Simulation summary

Compound; Symmetry; Case; Functional; Remark; Result
BaSn(PO4)2; C2/m; Sb on Sn's site, in the growth that favours it most; r2SCAN with HSE06 band edges; -; formation energy with Fermi level at valence band top (charge 0) 0.99 eV
ZnV; P4/mmm, #123; -; r2SCAN with spin–orbit coupling; -; "magnetic anisotropy constant 0.045 MJ/m³; magnetic anisotropy energy 0.0077 meV per magnetic atom"
AuCu4Sr2Sb3; P-4m2, #115; -; DFT-r2SCAN; -; "quadrupole coupling size (Au) 305 MHz; highest NQR line (Au) 152 MHz"
AuPt2Ba2; Immm, #71; 197Au Mössbauer effect; DFT-r2SCAN; -; "quadrupole splitting (Au) -4.39 mm/s; field gradient Vzz (Au) -37.6 ×10²¹ V/m²; field gradient's asymmetry (Au) 0.80"
Mg0.754Sn0.246O; Fm-3m, #225; random mixed crystal; DFT-HSE06; The cell didn't keep the structure that is given, since its atoms moved up to 1.7 Å from their sites and it was strained by 6%, so its values are those of a distorted form; calculated band gap with spin-orbit coupling 1.26 eV
Pd3CoFe2; Cmmm, #65; -; r2SCAN with spin–orbit coupling; -; "magnetic anisotropy constant 0.34 MJ/m³; magnetic anisotropy energy 0.058 meV per magnetic atom; magnetic anisotropy field 0.63 T; magnetic hardness parameter 0.48; bound on the energy product 376 kJ/m³"
Sr3Te2S; P-3m1, #164; -; HSE06 with spin–orbit coupling; -; "undoped conductivity over relaxation time (a, 900 K) 1.3e-05 ×10¹⁸ per Ω m s; undoped conductivity over relaxation time (c, 900 K) 8.5e-06 ×10¹⁸ per Ω m s"
cubic GaSb (100) on cubic PtAs2 (100); -; -; r2SCAN+rVV10; -; shortest distance across 2.55 Å
ordered ZnTe0.8Se0.2; P3m1, #156; -; r2SCAN+rVV10; -; "rms displacement at 298 K (Zn, c) 0.121 Å; rms displacement at 298 K (Zn, perpendicular to c) 0.125 Å; rms displacement at 298 K (Te, c) 0.103 Å; rms displacement at 298 K (Te, perpendicular to c) 0.110 Å; rms displacement at 298 K (Se, c) 0.100 Å; rms displacement at 298 K (Se, perpendicular to c) 0.104 Å"
SrYAgSe3; Cmcm; -; r2SCAN+rVV10 and r2SCAN; -; hole polaron mass 1.0 m_e
AlCrTi2; P4/mmm, #123; -; r2SCAN with spin–orbit coupling; -; "orbital moments (spins along c, Cr) -0.004 μB; orbital moments (spins along a, Cr) -0.005 μB"
AgAuBi6; R-3; 197Au Mössbauer spectrum; r2SCAN+rVV10; -; "quadrupole splitting (Au) 1.25 mm/s; field gradient Vzz (Au) 11.8 ×10²¹ V/m²; field gradient's asymmetry (Au) 0.00"
GaBaF5; P212121, #19; substitutional sulfur impurity at the fluorine site, crystallographic site 4a located at 0.02, 0.86, 0.0; r2SCAN with HSE06 band edges; further charges may be stable; "zero phonon line (electron capture at charge 0) 4.28 eV; relaxation energy (electron capture at charge 0) 1.50 eV; mean phonon energy (electron capture at charge 0) 44 meV; lower bound on the Huang Rhys factor (electron capture at charge 0) 33.7; classical barrier to nonradiative capture (electron capture at charge 0) 1.30 eV; emission peak if radiative (electron capture at charge 0) 2.79 eV"
Mg5Te4Se; P3m1; holes; r2SCAN with spin–orbit coupling; -; "Seebeck coefficient at 600 K (doping 1e+18 per cm³) 504 μV/K; Seebeck coefficient at 600 K (doping 1e+19 per cm³) 311 μV/K; Seebeck coefficient at 600 K (doping 1e+20 per cm³) 169 μV/K; Seebeck coefficient at 600 K (doping 1e+21 per cm³) 87 μV/K"
Pt9RhY2; P4/mmm, #123; -; r2SCAN with spin–orbit coupling; -; "orbital moments (spins along c, Rh) 0.029 μB; orbital moments (spins along a, Rh) 0.105 μB"
Ba5Si2Sb; I4/mcm; -; DFT-r2SCAN; -; states at the Fermi level 0.022 per eV per atom
Ba4TiIrO8; Cmmm; -; DFT-r2SCAN; -; "field gradient Vzz (Ir) -29.2 ×10²¹ V/m²; field gradient's asymmetry (Ir) 0.84"
NpTl2NaTe4; P2/m, #10; -; r2SCAN+rVV10; -; states at Fermi level 0.39 per eV per atom
Ir2MgLa2; Immm, #71; 193Ir Mössbauer effect; DFT-r2SCAN; -; "quadrupole splitting (Ir) -4.66 mm/s; field gradient Vzz (Ir) -27.6 ×10²¹ V/m²; field gradient's asymmetry (Ir) 0.78"
amorphous O75W25; -; copper at an interstitial site, avg. over sites; DFT-r2SCAN; "the same calculation in HSE06 failed its lab check; a learned potential made the glass"; transition level above valence band (+3/+2) 0.22 eV
In3Pt2RhLa3; P-62m, #189; -; DFT-r2SCAN; -; "field gradient Vzz (Pt) 36.8 ×10²¹ V/m²; field gradient's asymmetry (Pt) 0.00"
TcAgTlBr6; P312, #149; -; r2SCAN with spin–orbit coupling; -; magnetic anisotropy constant 0.065 MJ/m³
Y4C2Bi; Cmcm; -; DFT-r2SCAN; -; calculated band gap with spin-orbit coupling 0.00 eV
Ga3IrNb12; Pmmm, #47; -; DFT-r2SCAN; -; "field gradient Vzz (Ir) 0.93 ×10²¹ V/m²; field gradient's asymmetry (Ir) 0.83; quadrupole coupling size (Ir) 18.4 MHz; highest NQR line (Ir) 10.2 MHz"
AuYTe2; Cm, #8; 197Au Mössbauer effect; r2SCAN+rVV10; -; "quadrupole splitting (Au) 3.28 mm/s; field gradient Vzz (Au) 30.8 ×10²¹ V/m²; field gradient's asymmetry (Au) 0.15"
Au4Ir3NiLa8; R-3m, #166; 193Ir Mössbauer effect; DFT-r2SCAN; -; "quadrupole splitting (Ir) -0.89 mm/s; field gradient Vzz (Ir) -5.76 ×10²¹ V/m²; field gradient's asymmetry (Ir) 0.11"
Zr3N4; Pnma, #62; substitutional tantalum impurity at the zirconium site, Wyckoff position 4c at (0.07, 0.25, 0.12), chemical potentials set by the host's decomposition phases; r2SCAN with HSE06 band edges; further charges may be stable; formation energy with Fermi level at valence band top (charge 0) 0.36 eV
RhTiAs; F-43m, #216; electrons in the conduction band; HSE06 with spin–orbit coupling; -; "Seebeck coefficient at 300 K (doping 1e+18 per cm³) -559 μV/K; Seebeck coefficient at 300 K (doping 1e+19 per cm³) -364 μV/K; Seebeck coefficient at 300 K (doping 1e+20 per cm³) -194 μV/K; Seebeck coefficient at 300 K (doping 1e+21 per cm³) -124 μV/K"
rhombohedral GeSb2Te4; -; mobile holes (h⁺); HSE06 with spin–orbit coupling; -; highest power factor over relaxation time (900 K) 71 ×10¹⁰ W/(m K² s)
BaLaSi2; Amm2; -; DFT-r2SCAN; -; "quadrupole coupling size (La) 37.7 MHz; highest NQR line (La) 7.52 MHz"
rhombohedral AlLaO3; -; complex formed by a substitutional hafnium impurity at the aluminum site and a substitutional strontium impurity at the lanthanum site; DFT-HSE06; -; "transition level above valence band (+2/+1) 0.03 eV; transition level below conduction band (+2/+1) 5.43 eV; transition level above valence band (+1/0) 0.10 eV; transition level below conduction band (+1/0) 5.37 eV"
Zr62Ir14Ni14Hf10 glass (at.%); -; -; DFT-r2SCAN; a learned potential made the glass; Young's modulus 72.891 GPa